First-principles data

| Crystal | System | Functional | Remark | Result |
|---|---|---|---|---|
| 5-layer stack of WS2 in AbA BcB CaC AbA BaB stacking | stacking listed bottom to top, anions in uppercase | r2SCAN+rVV10 | not checked against measurements | layer-layer binding energy per vdW interface 22.42 meV/Å^2; ΔV (top vacuum − bottom vacuum) -164.7 mV; out-of-plane polarization P_2D (positive upward) -1.458 pC/m |
| hydroxylated α-Al2O3(0001) surface (15.3 bridging OH nm⁻²) | reaction O-H* + O-SiH2I* → (O)2SiH2* + HI (later ligand exchange; following O-H* + SiH2I2 → O-SiH2I* + HI; the grafted Si is bonded to one O of the surface), 1.37 nm² supercell | r2SCAN+rVV10 | the saddle covers only part of the step | Bader charge on the reacting H atom in the transition state 0.58 e; Bader charge on the reacting Si atom in the transition state 2.81 e; Bader charge on the reacting I atom in the transition state -0.58 e |
| electron ionization of gaseous Rh(SiH3)(CO)3 with neutral loss of Rh(CO)3 to leave SiH3⁺ and 2 free electrons | - | PBE0-D3(BJ)//ωB97X-D3(BJ) | not checked against measurements | thermodynamic threshold energy at 0 K 11.00 eV |
| cubic zinc-blende AlN with 8.33% of the cations substituted by Mg and 8.33% by Hf | relaxed lattice parameters and positions (zero stress), one Al40Mg4Hf4N48 SQS, no configurational averaging | HSE06 on r2SCAN+rVV10 geometries | this method missed its lab check | computed E_g (counting any defect levels) 3.33 eV |
| H-free a-SiO_xC_y with 9 at.% C (cell composition Si42C10O64) | reaction Si-O + H2 → Si-H + H-O of one molecule with one Si-O bond, one bond selected for low E_TS, r = 1.67 Å, CN(attacked Si) = 4 O, CN(leaving O) = 2 Si, θ(Si–O–Si) = 158° | r2SCAN on r2SCAN+rVV10 geometries | not checked against measurements; the glass is a bond-switching model | E(pre-reaction complex) − E(empty glass) − E(free molecule) -0.03 eV |
| biaxially strained (−3.0%) clean Si(001)-(2×1) | reaction Ge (second layer) + Si (top layer) → Ge (top layer) + Si (second layer) (direct exchange between the top two layers; the two bonded atoms swap places directly, with no adatom or vacancy to help), 2.22 nm² supercell | r2SCAN+rVV10 | not checked against measurements; a bare dimer is flat rather than buckled in some state | E_rxn -0.37 eV |
| In at the Σ3 (112)[1-10] symmetric tilt grain boundary of bcc Mo | Γ = 1/0.73 atoms/nm² | RPBE | the same calculation in r2SCAN missed its lab check | energy change on moving the solute from a substitutional site in bulk Mo to the most stable segregation site -0.21 eV |
| gas-phase ligand-exchange reaction HfI4 + AlCl3 → HfClI3 + AlCl2I | - | collision-limit rate theory on PW6B95-D3(BJ)//ωB97X-D3(BJ) | not checked against measurements; no saddle was found, and the real rate may be far lower | log10 rate constant (upper bound, cm3 molecule-1 s-1, 100 °C, high-P limit) -9.7; log10 rate constant (upper bound, cm3 molecule-1 s-1, 200 °C, high-P limit) -9.6; log10 rate constant (upper bound, cm3 molecule-1 s-1, 300 °C, high-P limit) -9.6; log10 rate constant (upper bound, cm3 molecule-1 s-1, 400 °C, high-P limit) -9.6 |